First-principles data

compound & space group & case & functional & remark & log10 of the helium solubility (atoms per host atom) at 100 °C & log10 of the helium solubility (atoms per host atom) at 400 °C & log10 of the helium solubility (atoms per host atom) at 800 °C \\
\hline
platinum & Fm-3m & He interstitial defect, in equilibrium with helium at 1 bar, assuming no compound precipitates & RPBE on rescaled r2SCAN geometries & not checked against measurements; run without spin, though r2SCAN would give the crystal moments & -73.7 & -43.3 & -29.2 \\